Simulation summary

| crystal | theory | remark | result |
|---|---|---|---|
| I41/amd Sn(100) on Im-3m Na(110) | r2SCAN+rVV10 | - | ideal work of separation 0.905 J m-2; d_min (film–substrate) 3.17 Å; work function of Sn minus that of Na 1.12 eV |
| Ta2O5(100) [C2/c]/RbErS2(10-14) [R-3m] junction | r2SCAN+rVV10 | - | ideal work of separation 0.691 J m-2; d_min (film–substrate) 2.34 Å; interface dipole potential 1.03 eV |
| Bi4Se3(0001) [R-3m]/ThGe(100) [Fm-3m] junction | r2SCAN+rVV10 | - | ideal work of separation 0.901 J m-2; d_min (film–substrate) 2.42 Å; work function of Bi4Se3 minus that of ThGe 0.968 eV |
| P3121 Te(10-10) on P21/c As2S3(010) | r2SCAN+rVV10 | - | ideal work of separation 0.355 J m-2; d_min (film–substrate) 3.37 Å; interface dipole potential -0.107 eV |
| P4/mbm Nb3B2(100) on I222 Ag2BaSnS4(001) | r2SCAN+rVV10 | this method failed a lab check: work of separation | ideal work of separation 2.41 J m-2 |
| Ti3Al(10-10) [P63/mmc]/PtSi(011) [Pnma] junction | r2SCAN+rVV10 | - | ideal work of separation 3.55 J m-2; d_min (film–substrate) 2.44 Å; work function of Ti3Al minus that of PtSi -1.54 eV |
| YPt2(100) [Fd-3m]/Pd2B(101) [Pnnm] junction | r2SCAN+rVV10 | - | ideal work of separation 3.43 J m-2; d_min (film–substrate) 2.13 Å; work function of YPt2 minus that of Pd2B -1.68 eV |
| Fe(110)/VN(110) interface | r2SCAN+rVV10 | - | ideal work of separation 4.10 J m-2; work of adhesion (lesser of the work of separation and twice the metal surface energy) 4.10 J m-2; Young's contact angle 63.7 deg; interlayer distance at the interface 1.75 Å |
| Ti(10-11) [P63/mmc]/LiF(100) [Fm-3m] junction | r2SCAN+rVV10 | this method failed a lab check: work of separation | ideal work of separation 0.622 J m-2 |
| I-42m V3S(110) on Fm-3m HfN(100) | r2SCAN+rVV10 | - | ideal work of separation 3.80 J m-2; d_min (film–substrate) 2.05 Å; work function of V3S minus that of HfN 1.34 eV |
| Na(110) [Im-3m]/AlB2(10-11) [P6/mmm] junction, coincidence cell 3 | r2SCAN+rVV10 | - | ideal work of separation 1.09 J m-2; d_min (film–substrate) 2.69 Å; work function of Na minus that of AlB2 -1.56 eV |
| NiS(11-20) [R3m]/ZrRu(110) [Pm-3m] junction | r2SCAN+rVV10 | - | ideal work of separation 3.00 J m-2; d_min (film–substrate) 2.26 Å; work function of NiS minus that of ZrRu 1.14 eV |
| Ru2Si(001) [Pnma]/Ga2Se3(010) [Cc] junction | r2SCAN+rVV10 | this method failed a lab check: work of separation | ideal work of separation 1.86 J m-2 |
| Ti3O(0001) [P-31c]/W(111) [Im-3m] junction | r2SCAN+rVV10 | - | ideal work of separation 4.85 J m-2; d_min (film–substrate) 2.38 Å; work function of Ti3O minus that of W 0.391 eV |
| P6/mmm TiB2(0001) on P212121 GeF2(101) | r2SCAN+rVV10 | this method failed a lab check: work of separation | ideal work of separation 3.81 J m-2 |
| BaMg2Sb2(0001) [P-3m1]/TlInSe2(100) [I4/mcm] junction | r2SCAN+rVV10 | - | ideal work of separation 0.433 J m-2; d_min (film–substrate) 2.68 Å; interface dipole potential -0.684 eV |
| WSe2(0001) [P63/mmc]/SrS2(112) [I4/mcm] junction | r2SCAN+rVV10 | - | ideal work of separation 0.402 J m-2; d_min (film–substrate) 3.08 Å; interface dipole potential 0.107 eV |
| K2O(111) [Fm-3m]/GaAs(110) [F-43m] junction | r2SCAN+rVV10 | - | ideal work of separation 0.283 J m-2; d_min (film–substrate) 3.31 Å; interface dipole potential -1.81 eV |
| Pmn21 TaIrTe4(001) on Fm-3m Au(111) | r2SCAN+rVV10 | - | ideal work of separation 0.827 J m-2; d_min (film–substrate) 2.81 Å; work function of TaIrTe4 minus that of Au -0.808 eV |
| GaGeTe(0001) [R-3m]/La2GeI2(0001) [R-3m] junction | r2SCAN+rVV10 | - | ideal work of separation 0.190 J m-2; d_min (film–substrate) 3.98 Å; interface dipole potential -0.0142 eV |
| HfC(100) [Fm-3m]/BAs(110) [F-43m] junction | r2SCAN+rVV10 | this method failed a lab check: work of separation | ideal work of separation 1.69 J m-2 |
| I41md TaAs(103) on C2/m Al2O3(100) | r2SCAN+rVV10 | this method failed a lab check: work of separation | ideal work of separation 0.357 J m-2 |
| Ge4As2Te7(0001) [R-3m]/CdS(111)A [F-43m] junction | r2SCAN+rVV10 | - | ideal work of separation 0.397 J m-2; d_min (film–substrate) 3.15 Å; interface dipole potential -0.455 eV |
| In(110) [I4/mmm]/Nb21S8(100) [I4/m] junction | r2SCAN+rVV10 | - | ideal work of separation 2.24 J m-2; d_min (film–substrate) 2.96 Å; work function of In minus that of Nb21S8 0.150 eV |